{"formula": "B20 MnSi", "sg": "P213", "case": "-0.5% biaxial strain in the (001) plane", "xc": "DFT-PBEsol", "magnetic moment per atom [μB per atom]": 0.48, "expt.": "unstrained MnSi (P213): saturation moment per atom = 0.2 μB (below Curie temperature)"}
{"formula": "B2 PtTi", "sg": "Pm-3m", "xc": "DFT-PBEsol", "remark": "doubtful: the cell is unstable against strain in DFT", "elastic stiffness c11 [GPa]": 172.2, "elastic stiffness c12 [GPa]": 219.9, "elastic stiffness c44 [GPa]": 57.62}
{"formula": "CuCd4As3", "sg": "P-6m2", "xc": "DFT-PBEsol", "atomic volume [A^3/atom]": 21.4}
{"formula": "MoNb7N8", "sg": "P2/m", "xc": "PET-OMat-S (machine-learned potential)", "remark": "without LO-TO splitting", "highest-frequency Γ mode without LO–TO splitting [cm⁻¹]": 564}
{"formula": "ordered Ta0.5Nb0.5N", "sg": "P-6m2", "case": "+3% uniaxial strain along [11-20]", "xc": "DFT (LDA)", "atomic volume [A^3/atom]": 10.7}
{"formula": "Sc2O3", "sg": "C2/m", "xc": "DFT-PBE", "mass density [g cm⁻³]": 3.475, "mean nearest-neighbour distance [angstrom]": 2.013, "unit-cell parameter a [angstrom]": 13.15, "lattice constant b [angstrom]": 3.282, "c lattice constant [angstrom]": 6.313, "∠(a, c) of the conventional cell [degrees]": 104.6, "expt.": "Sc2O3 (cubic, Ia-3): density = 3.864 g/cm³ (298 K)"}
{"formula": "Ge2As2Te5", "sg": "P-3m1", "case": "+1.5% uniaxial strain along [11-20]", "xc": "GW (G0W0@PBE)", "remark": "doubtful: the k-points may have missed a band edge, or a crossing of bands", "theoretical band gap [eV]": 0.34}
{"formula": "RuPtCu2Al8", "sg": "C2", "case": "+1% biaxial strain in the (001) plane", "xc": "DFT-PBE", "unit-cell parameter a [angstrom]": 8.020, "lattice constant b [angstrom]": 6.105, "c lattice constant [angstrom]": 7.798, "mass density [g cm⁻³]": 5.662, "mean nearest-neighbour distance [angstrom]": 2.553, "shortest Cu–neighbor distance in the first coordination shell [angstrom]": 2.514}